## clean Si(100)-p(2×2) with buckled dimers, surface Si atom (bonded to 3 Si, and to Cl of the adsorbate; 0.3 Å below the adsorbate-free surface's top heavy atom; one of 2 alike) beside reacted Cl2 (split into 2 × Cl (on Si)), surface coverage 0.85 nm⁻²
HSE06 ΔSCF on r²SCAN+rVV10 geometries results
remark: other products may be lower
core-level Si 2p3/2 binding energy (from the vacuum level of the adsorbate-free surface, calibrated to one measured line): 105.09 eV
core-level Si 2p3/2 binding-energy shift (relative to the substrate's own line): 0.79 eV

## α-cristobalite SiO2(101) with 4.9 single silanols per nm², Si atom (in SiH2; bonded to 2 H, and to O of the surface) of the adsorbed product of the step O-SiH2(NEt2)* + H → O-SiH2* + HNEt2 (earlier: SiH2(NEt2)2 binds at O-H and loses NEt2 as HNEt2), coverage 0.61 per nm²
r²SCAN ΔSCF on r²SCAN+rVV10 geometries results
remark: its lab check passed, but had no case like this; the product may have lower forms
core-level Si 2p3/2 binding energy (from the vacuum level of the adsorbate-free surface, calibrated to one measured line): 107.62 eV
core-level Si 2p3/2 binding-energy shift (relative to the substrate's own line): -1.03 eV
initial-state part of the Si 2p3/2 shift (relative to the substrate's own line): -0.94 eV
final-state (screening) part of the Si 2p3/2 shift (relative to the substrate's own line): -0.09 eV

## clean (010)-oriented NiSi surface (Pnma convention, b shorter than a and c), Si atom (bonded to 2 H and 2 N, and to 2 Ni of the surface) of intact adsorbed SiH2(NMe2)2, surface coverage 0.89 nm⁻²
RPBE ΔSCF on r²SCAN+rVV10 geometries results
remark: its lab check passed, but had no case like this; the thin slab distorts; the surface is metastable, as it has a lower form
core-level Si 2p3/2 binding energy (from the Fermi level, calibrated to one measured line): 101.11 eV
core-level Si 2p3/2 binding-energy shift (relative to the substrate's own line): 1.43 eV